formula  case  method  remark  average length of the stretching bonds [Å]
(0001) face of beta-Si3N4 carrying 6.0 NH2 sites and 6.0 NH sites per nm²  band of the antisymmetric N-H stretch of weakly hydrogen-bonded NH2 bonded to Si (one mode per cell) at the reacting site after the step N-H* + SiMe3Cl → N-SiMe2Cl* + CH4, 1.5 nm² cell  rev-vdW-DF2  the product may have lower forms  1.022
amorphous SiO2 with 4.1 OH per nm²  band of the antisymmetric Si-C stretch of CH3 bonded to Si (mixed with the skeletal bend at Si bonded to two C and two O; rock of CH3 bonded to Si; one mode per cell) at the reacting site after the step O-H* + O-SiMe2(NMe2)* → (O)2SiMe2* + HNMe2 (earlier: SiMe2(NMe2)2 binds at O-H and loses NMe2 as HNMe2), 1.5 nm² cell  PBEsol  one small patch, and a learned potential made the glass; the product may have lower forms  1.850